DFT results

compound	system	functional	remark	result
Si(001)-(2×1) slab with the remaining surface sites passivated by hydrogen	band of the wag of GeH2 bonded to two Si (mixed with the twist of GeH2 bonded to two Si; one mode per cell) at the reacting site before the step Cl* + H* → HCl(g) (with both atoms from the first of two neighbouring top atoms that aren't dimerised (SiH-Cl and GeH-H); each site atom also has an outer H), A$_{cell}$ = 2.4 nm²	PBEsol	not checked against measurements; rough, from few k-points	infrared intensity (per cell, summed over both in-plane directions) 420 km/mol
α-cristobalite SiO$_2$(101) slab bearing 4.9 single silanols (≡Si-OH) per square nanometer of surface	band of the bend of OH bonded to Ru and Si (one mode per cell) at the reacting site after the step O-H* + Ru(EtCp)(dmpd) → O-Ru(EtCp)* + Hdmpd (dmpd = 2,4-dimethylpentadienyl), A$_{cell}$ = 1.6 nm²	PBEsol	not checked against measurements; the product may have lower forms	infrared intensity (per cell, field normal to the surface) 9.2 km/mol